Relaxed structures from a DFT study of the reaction N2H4 → NHNH2* + H* (dissociative adsorption) on bare Ni(111)

They can include metastable forms and reference structures, such as a clean host or a free molecule. Learned potentials proposed many of the starting structures, and made any amorphous part.

A slab (H4N2Ni64, net moment 50.1 μB), relaxed in r2SCAN+rVV10 with the first 32 atoms held:
70
Lattice="9.8011 0 0 -4.9006 8.488 0 0 0 22.5" pbc="T T F"
Ni 0 1.415 6
Ni 2.45 1.415 6
Ni 4.901 1.415 6
Ni 7.351 1.415 6
Ni -1.225 3.537 6
Ni 1.225 3.537 6
Ni 3.675 3.537 6
Ni 6.126 3.537 6
Ni -2.45 5.659 6
Ni 0 5.659 6
Ni 2.45 5.659 6
Ni 4.901 5.659 6
Ni -3.675 7.781 6
Ni -1.225 7.781 6
Ni 1.225 7.781 6
Ni 3.675 7.781 6
Ni 1.225 0.707 8.001
Ni 3.675 0.707 8.001
Ni 6.126 0.707 8.001
Ni 8.576 0.707 8.001
Ni 0 2.829 8.001
Ni 2.45 2.829 8.001
Ni 4.901 2.829 8.001
Ni 7.351 2.829 8.001
Ni -1.225 4.951 8.001
Ni 1.225 4.951 8.001
Ni 3.675 4.951 8.001
Ni 6.126 4.951 8.001
Ni -2.45 7.073 8.001
Ni 0 7.073 8.001
Ni 2.45 7.073 8.001
Ni 4.901 7.073 8.001
Ni 2.457 0.011 10.02
Ni -1.217 2.122 9.981
Ni 1.234 2.121 10.021
Ni 3.668 2.112 10.009
Ni 6.13 2.12 9.988
Ni -2.439 4.243 9.989
Ni 0.02 4.232 10.022
Ni 2.446 4.232 10.006
Ni 4.907 4.241 9.978
Ni -3.665 6.364 9.987
Ni -1.218 6.362 9.985
Ni 1.232 6.359 9.991
Ni 3.683 6.361 9.986
Ni -4.89 8.485 9.982
Ni 0.004 8.487 9.994
Ni 2.456 8.484 9.994
Ni -0.043 1.383 11.927
Ni 3.732 3.554 11.923
Ni 4.93 1.408 11.971
Ni 7.352 1.41 11.978
Ni -1.233 3.531 11.968
Ni 6.14 3.535 11.976
Ni -2.441 5.655 11.974
Ni 0.002 5.668 11.975
Ni 2.468 5.677 11.962
Ni 4.913 5.658 11.975
Ni -3.676 7.76 11.96
Ni -1.207 7.763 11.976
Ni 1.234 7.777 11.98
Ni 3.68 7.771 11.979
Ni 2.474 1.396 12.092
Ni 1.221 3.546 12.092
N 2.089 1.782 14.053
N 1.616 3.168 14.052
H 1.289 1.188 14.27
H 2.415 3.763 14.273
H 2.807 1.64 14.763
H 0.896 3.309 14.759

A slab (H4N2Ni64, net moment 50.3 μB), relaxed in r2SCAN+rVV10 with the first 32 atoms held:
70
Lattice="9.8011 0 0 -4.9006 8.488 0 0 0 22.5" pbc="T T F"
Ni 0 1.415 6
Ni 2.45 1.415 6
Ni 4.901 1.415 6
Ni 7.351 1.415 6
Ni -1.225 3.537 6
Ni 1.225 3.537 6
Ni 3.675 3.537 6
Ni 6.126 3.537 6
Ni -2.45 5.659 6
Ni 0 5.659 6
Ni 2.45 5.659 6
Ni 4.901 5.659 6
Ni -3.675 7.781 6
Ni -1.225 7.781 6
Ni 1.225 7.781 6
Ni 3.675 7.781 6
Ni 1.225 0.707 8.001
Ni 3.675 0.707 8.001
Ni 6.126 0.707 8.001
Ni 8.576 0.707 8.001
Ni 0 2.829 8.001
Ni 2.45 2.829 8.001
Ni 4.901 2.829 8.001
Ni 7.351 2.829 8.001
Ni -1.225 4.951 8.001
Ni 1.225 4.951 8.001
Ni 3.675 4.951 8.001
Ni 6.126 4.951 8.001
Ni -2.45 7.073 8.001
Ni 0 7.073 8.001
Ni 2.45 7.073 8.001
Ni 4.901 7.073 8.001
Ni 2.456 0.012 10.019
Ni -1.215 2.12 9.988
Ni 1.244 2.112 10.015
Ni 3.669 2.111 10.018
Ni 6.131 2.121 9.986
Ni -2.443 4.24 9.992
Ni 0.007 4.238 9.988
Ni 2.457 4.237 9.99
Ni 4.907 4.237 9.989
Ni -3.666 6.364 9.988
Ni -1.221 6.364 9.989
Ni 1.232 6.362 9.993
Ni 3.683 6.362 9.993
Ni -4.891 8.486 9.988
Ni 0.004 8.486 9.989
Ni 2.458 8.485 9.992
Ni -0.01 1.407 11.958
Ni 4.932 1.41 11.957
Ni 7.361 1.411 11.978
Ni -1.216 3.533 11.976
Ni 1.228 3.548 11.963
Ni 6.136 3.533 11.976
Ni 3.694 3.551 11.961
Ni -2.441 5.654 11.975
Ni 0.01 5.653 11.978
Ni 2.46 5.657 11.978
Ni 4.911 5.654 11.979
Ni -3.682 7.758 11.957
Ni -1.203 7.76 11.961
Ni 1.238 7.775 11.977
Ni 3.682 7.774 11.978
Ni 2.46 1.411 12.145
N 2.46 1.399 14.147
H 4.038 0.243 14.489
H 1.503 1.441 14.492
H 2.907 2.243 14.5
H -2.261 7.937 14.486
N 3.087 0.289 14.863

A slab (H4N2Ni64, net moment 50.3 μB), relaxed in r2SCAN+rVV10 with the first 32 atoms held:
70
Lattice="9.8011 0 0 -4.9006 8.488 0 0 0 22.5" pbc="T T F"
Ni 0 1.415 6
Ni 2.45 1.415 6
Ni 4.901 1.415 6
Ni 7.351 1.415 6
Ni -1.225 3.537 6
Ni 1.225 3.537 6
Ni 3.675 3.537 6
Ni 6.126 3.537 6
Ni -2.45 5.659 6
Ni 0 5.659 6
Ni 2.45 5.659 6
Ni 4.901 5.659 6
Ni -3.675 7.781 6
Ni -1.225 7.781 6
Ni 1.225 7.781 6
Ni 3.675 7.781 6
Ni 1.225 0.707 8.001
Ni 3.675 0.707 8.001
Ni 6.126 0.707 8.001
Ni 8.576 0.707 8.001
Ni 0 2.829 8.001
Ni 2.45 2.829 8.001
Ni 4.901 2.829 8.001
Ni 7.351 2.829 8.001
Ni -1.225 4.951 8.001
Ni 1.225 4.951 8.001
Ni 3.675 4.951 8.001
Ni 6.126 4.951 8.001
Ni -2.45 7.073 8.001
Ni 0 7.073 8.001
Ni 2.45 7.073 8.001
Ni 4.901 7.073 8.001
Ni 2.455 0.011 10.021
Ni -1.217 2.12 9.987
Ni 1.243 2.112 10.016
Ni 3.669 2.112 10.018
Ni 6.129 2.119 9.989
Ni -2.444 4.24 9.991
Ni 0.005 4.237 9.986
Ni 2.456 4.237 9.987
Ni 4.907 4.238 9.988
Ni -3.667 6.364 9.986
Ni -1.222 6.365 9.993
Ni 1.231 6.362 9.993
Ni 3.682 6.362 9.992
Ni -4.893 8.487 9.984
Ni 0.002 8.486 9.992
Ni 2.457 8.484 9.992
Ni -0.014 1.408 11.957
Ni 4.928 1.41 11.962
Ni 7.358 1.41 11.976
Ni -1.218 3.532 11.975
Ni 6.135 3.532 11.976
Ni 1.225 3.551 11.959
Ni 3.692 3.552 11.957
Ni -2.445 5.651 11.974
Ni 0.007 5.652 11.977
Ni 2.459 5.656 11.977
Ni 4.908 5.654 11.978
Ni -3.688 7.757 11.951
Ni -1.205 7.76 11.975
Ni 1.237 7.774 11.976
Ni 3.68 7.775 11.977
Ni 2.456 1.407 12.137
N 2.442 1.439 14.157
H -2.624 7.949 14.282
H 1.53 1.81 14.428
H 3.147 2.113 14.442
N 2.747 0.192 14.815
H 2.351 0.199 15.751

A slab (H4N2Ni64, net moment 50.1 μB), relaxed in r2SCAN+rVV10 with the first 32 atoms held:
70
Lattice="9.8011 0 0 -4.9006 8.488 0 0 0 22.5" pbc="T T F"
Ni 0 1.415 6
Ni 2.45 1.415 6
Ni 4.901 1.415 6
Ni 7.351 1.415 6
Ni -1.225 3.537 6
Ni 1.225 3.537 6
Ni 3.675 3.537 6
Ni 6.126 3.537 6
Ni -2.45 5.659 6
Ni 0 5.659 6
Ni 2.45 5.659 6
Ni 4.901 5.659 6
Ni -3.675 7.781 6
Ni -1.225 7.781 6
Ni 1.225 7.781 6
Ni 3.675 7.781 6
Ni 1.225 0.707 8.001
Ni 3.675 0.707 8.001
Ni 6.126 0.707 8.001
Ni 8.576 0.707 8.001
Ni 0 2.829 8.001
Ni 2.45 2.829 8.001
Ni 4.901 2.829 8.001
Ni 7.351 2.829 8.001
Ni -1.225 4.951 8.001
Ni 1.225 4.951 8.001
Ni 3.675 4.951 8.001
Ni 6.126 4.951 8.001
Ni -2.45 7.073 8.001
Ni 0 7.073 8.001
Ni 2.45 7.073 8.001
Ni 4.901 7.073 8.001
Ni 2.455 0.011 10.024
Ni -1.217 2.121 9.982
Ni 1.234 2.119 10.021
Ni 3.668 2.113 10.006
Ni 6.13 2.12 9.986
Ni -2.441 4.243 9.987
Ni 0.019 4.233 10.02
Ni 2.444 4.231 10.009
Ni 4.907 4.241 9.979
Ni -3.666 6.365 9.99
Ni -1.22 6.363 9.986
Ni 1.231 6.359 9.994
Ni 3.681 6.36 9.989
Ni -4.891 8.483 9.982
Ni 0.002 8.487 9.992
Ni 2.455 8.483 9.995
Ni -0.043 1.378 11.928
Ni 3.726 3.562 11.923
Ni 4.93 1.407 11.962
Ni 7.35 1.41 11.979
Ni -1.237 3.532 11.96
Ni 6.138 3.534 11.975
Ni -2.443 5.653 11.975
Ni 0 5.669 11.976
Ni 2.466 5.673 11.972
Ni 4.912 5.658 11.977
Ni -3.678 7.762 11.97
Ni -1.21 7.763 11.976
Ni 1.232 7.777 11.98
Ni 3.677 7.77 11.98
Ni 2.463 1.391 12.092
Ni 1.227 3.551 12.092
N 2.334 1.923 14.051
N 1.376 3.028 14.052
H 3.252 2.311 14.27
H 0.459 2.639 14.274
H 2.093 1.228 14.757
H 1.618 3.724 14.758

A slab (H4N2Ni64, net moment 49.6 μB), relaxed in r2SCAN+rVV10 with the first 32 atoms held:
70
Lattice="9.8011 0 0 -4.9006 8.488 0 0 0 22.5" pbc="T T F"
Ni 0 1.415 6
Ni 2.45 1.415 6
Ni 4.901 1.415 6
Ni 7.351 1.415 6
Ni -1.225 3.537 6
Ni 1.225 3.537 6
Ni 3.675 3.537 6
Ni 6.126 3.537 6
Ni -2.45 5.659 6
Ni 0 5.659 6
Ni 2.45 5.659 6
Ni 4.901 5.659 6
Ni -3.675 7.781 6
Ni -1.225 7.781 6
Ni 1.225 7.781 6
Ni 3.675 7.781 6
Ni 1.225 0.707 8.001
Ni 3.675 0.707 8.001
Ni 6.126 0.707 8.001
Ni 8.576 0.707 8.001
Ni 0 2.829 8.001
Ni 2.45 2.829 8.001
Ni 4.901 2.829 8.001
Ni 7.351 2.829 8.001
Ni -1.225 4.951 8.001
Ni 1.225 4.951 8.001
Ni 3.675 4.951 8.001
Ni 6.126 4.951 8.001
Ni -2.45 7.073 8.001
Ni 0 7.073 8.001
Ni 2.45 7.073 8.001
Ni 4.901 7.073 8.001
Ni 2.449 0.017 10.025
Ni 4.899 0 9.988
Ni -1.215 2.118 9.984
Ni 1.23 2.119 10.003
Ni 3.666 2.125 10.014
Ni 6.126 2.121 9.984
Ni -2.441 4.245 9.979
Ni 0.024 4.23 10.021
Ni 2.455 4.229 10.016
Ni 4.894 4.241 10.012
Ni -3.667 6.372 9.981
Ni -1.219 6.365 9.986
Ni 1.23 6.357 9.987
Ni 3.68 6.361 9.984
Ni -4.893 8.485 9.979
Ni 2.461 8.48 9.996
Ni 2.447 5.693 11.95
Ni -0.06 1.373 11.97
Ni 4.934 1.387 11.953
Ni 7.33 1.415 11.971
Ni -1.236 3.536 11.964
Ni 6.16 3.536 11.964
Ni -2.438 5.657 11.962
Ni 0.005 5.655 11.975
Ni 4.924 5.662 11.96
Ni -3.677 7.76 11.995
Ni -1.217 7.773 11.972
Ni 1.221 7.772 11.975
Ni 3.667 7.763 12.004
Ni 2.437 1.392 12.064
Ni 1.187 3.513 12.064
Ni 3.759 3.579 12.056
H 4.89 8.474 12.943
N 2.008 2.568 13.535
N 3.207 3.272 13.946
H 1.476 2.244 14.341
H 3.819 2.668 14.492
H 2.979 4.108 14.481

A slab (H4N2Ni64, net moment 50 μB), relaxed in r2SCAN+rVV10 with the first 32 atoms held:
70
Lattice="9.8011 0 0 -4.9006 8.488 0 0 0 22.5" pbc="T T F"
Ni 0 1.415 6
Ni 2.45 1.415 6
Ni 4.901 1.415 6
Ni 7.351 1.415 6
Ni -1.225 3.537 6
Ni 1.225 3.537 6
Ni 3.675 3.537 6
Ni 6.126 3.537 6
Ni -2.45 5.659 6
Ni 0 5.659 6
Ni 2.45 5.659 6
Ni 4.901 5.659 6
Ni -3.675 7.781 6
Ni -1.225 7.781 6
Ni 1.225 7.781 6
Ni 3.675 7.781 6
Ni 1.225 0.707 8.001
Ni 3.675 0.707 8.001
Ni 6.126 0.707 8.001
Ni 8.576 0.707 8.001
Ni 0 2.829 8.001
Ni 2.45 2.829 8.001
Ni 4.901 2.829 8.001
Ni 7.351 2.829 8.001
Ni -1.225 4.951 8.001
Ni 1.225 4.951 8.001
Ni 3.675 4.951 8.001
Ni 6.126 4.951 8.001
Ni -2.45 7.073 8.001
Ni 0 7.073 8.001
Ni 2.45 7.073 8.001
Ni 4.901 7.073 8.001
Ni 0.007 0.01 9.997
Ni 2.457 0.008 9.997
Ni 4.899 0.002 9.988
Ni 7.355 0.001 9.993
Ni -1.204 2.109 10.012
Ni 1.239 2.118 10.031
Ni 3.662 2.105 10.018
Ni 6.121 2.111 9.992
Ni -2.443 4.235 9.979
Ni 0.013 4.238 10
Ni 2.445 4.234 10.007
Ni 4.901 4.234 9.98
Ni -3.67 6.37 9.982
Ni -1.223 6.374 9.987
Ni 1.227 6.364 9.992
Ni 3.682 6.365 9.982
Ni -1.25 3.548 11.941
Ni 3.707 3.561 11.949
Ni -3.681 7.713 11.938
Ni 4.924 1.418 11.998
Ni 7.356 1.41 11.976
Ni 6.132 3.537 11.967
Ni -2.448 5.646 11.966
Ni 4.907 5.648 11.972
Ni -0.005 5.682 11.964
Ni 2.471 5.685 11.972
Ni -1.21 7.752 11.993
Ni 1.245 7.777 11.974
Ni 3.673 7.765 11.975
Ni -0.007 1.394 12.06
Ni 2.45 1.394 12.126
Ni 1.229 3.621 12.06
H 3.776 0.655 12.949
N 1.155 1.609 13.572
N 1.173 3.004 13.963
H 1.156 1 14.387
H 2.003 3.22 14.514
H 0.337 3.252 14.49

A slab (H4N2Ni64, net moment 49.6 μB), relaxed in r2SCAN+rVV10 with the first 32 atoms held:
70
Lattice="9.8011 0 0 -4.9006 8.488 0 0 0 22.5" pbc="T T F"
Ni 0 1.415 6
Ni 2.45 1.415 6
Ni 4.901 1.415 6
Ni 7.351 1.415 6
Ni -1.225 3.537 6
Ni 1.225 3.537 6
Ni 3.675 3.537 6
Ni 6.126 3.537 6
Ni -2.45 5.659 6
Ni 0 5.659 6
Ni 2.45 5.659 6
Ni 4.901 5.659 6
Ni -3.675 7.781 6
Ni -1.225 7.781 6
Ni 1.225 7.781 6
Ni 3.675 7.781 6
Ni 1.225 0.707 8.001
Ni 3.675 0.707 8.001
Ni 6.126 0.707 8.001
Ni 8.576 0.707 8.001
Ni 0 2.829 8.001
Ni 2.45 2.829 8.001
Ni 4.901 2.829 8.001
Ni 7.351 2.829 8.001
Ni -1.225 4.951 8.001
Ni 1.225 4.951 8.001
Ni 3.675 4.951 8.001
Ni 6.126 4.951 8.001
Ni -2.45 7.073 8.001
Ni 0 7.073 8.001
Ni 2.45 7.073 8.001
Ni 4.901 7.073 8.001
Ni 2.451 0.026 10.027
Ni 4.895 0.001 9.989
Ni -1.212 2.115 9.99
Ni 1.233 2.123 10.011
Ni 3.656 2.122 10.036
Ni 6.123 2.121 9.985
Ni -2.438 4.244 9.978
Ni 0.025 4.229 10.022
Ni 2.455 4.229 10.01
Ni 4.899 4.236 10
Ni -3.665 6.372 9.978
Ni -1.219 6.366 9.986
Ni 1.229 6.358 9.985
Ni 3.683 6.357 9.982
Ni -4.889 8.486 9.977
Ni 2.457 8.485 9.993
Ni 2.451 5.698 11.945
Ni -0.067 1.369 11.969
Ni 4.933 1.387 11.96
Ni 7.337 1.405 11.972
Ni -1.229 3.53 11.966
Ni 6.167 3.531 11.959
Ni 3.772 3.587 12.044
Ni -2.433 5.647 11.958
Ni 0.005 5.658 11.974
Ni 4.924 5.668 11.951
Ni -3.678 7.731 11.974
Ni -1.206 7.77 11.974
Ni 1.223 7.775 11.98
Ni 3.66 7.761 11.971
Ni 1.2 3.54 12.073
Ni 2.421 1.392 12.159
H 1.058 0.535 12.928
N 2.066 2.691 13.571
N 3.265 3.394 13.955
H 1.535 2.391 14.387
H 3.877 2.805 14.517
H 3.052 4.254 14.459

A slab (H4N2Ni64, net moment 49.8 μB), relaxed in r2SCAN+rVV10 with the first 32 atoms held:
70
Lattice="9.8011 0 0 -4.9006 8.488 0 0 0 22.5" pbc="T T F"
Ni 0 1.415 6
Ni 2.45 1.415 6
Ni 4.901 1.415 6
Ni 7.351 1.415 6
Ni -1.225 3.537 6
Ni 1.225 3.537 6
Ni 3.675 3.537 6
Ni 6.126 3.537 6
Ni -2.45 5.659 6
Ni 0 5.659 6
Ni 2.45 5.659 6
Ni 4.901 5.659 6
Ni -3.675 7.781 6
Ni -1.225 7.781 6
Ni 1.225 7.781 6
Ni 3.675 7.781 6
Ni 1.225 0.707 8.001
Ni 3.675 0.707 8.001
Ni 6.126 0.707 8.001
Ni 8.576 0.707 8.001
Ni 0 2.829 8.001
Ni 2.45 2.829 8.001
Ni 4.901 2.829 8.001
Ni 7.351 2.829 8.001
Ni -1.225 4.951 8.001
Ni 1.225 4.951 8.001
Ni 3.675 4.951 8.001
Ni 6.126 4.951 8.001
Ni -2.45 7.073 8.001
Ni 0 7.073 8.001
Ni 2.45 7.073 8.001
Ni 4.901 7.073 8.001
Ni 0.006 0.013 10.002
Ni 2.452 0.019 10.015
Ni 4.906 0.008 10.006
Ni 7.356 0 9.992
Ni -1.216 2.123 9.981
Ni 1.237 2.115 9.996
Ni 3.68 2.117 10.014
Ni 6.124 2.116 10.007
Ni -2.445 4.234 9.989
Ni 0.007 4.235 9.979
Ni 2.452 4.227 10.009
Ni 4.885 4.231 10.016
Ni -3.674 6.365 9.988
Ni -1.225 6.368 9.983
Ni 1.228 6.358 9.983
Ni 3.681 6.36 9.992
Ni 6.149 3.55 11.948
Ni -1.224 7.747 11.949
Ni -0.009 1.399 12
Ni 7.377 1.397 11.967
Ni -1.241 3.544 11.992
Ni 1.186 3.571 11.962
Ni -2.45 5.661 11.971
Ni -0.002 5.675 11.966
Ni 2.453 5.674 11.97
Ni 4.907 5.661 11.979
Ni -3.673 7.769 11.978
Ni 1.25 7.751 11.971
Ni 3.684 7.77 11.977
Ni 2.453 1.406 12.059
Ni 4.978 1.37 12.062
Ni 3.668 3.546 12.066
H -0.012 2.841 12.927
N 3.215 2.385 13.544
N 4.424 1.695 13.957
H 2.67 2.686 14.35
H 4.203 0.863 14.502
H 5.032 2.309 14.497
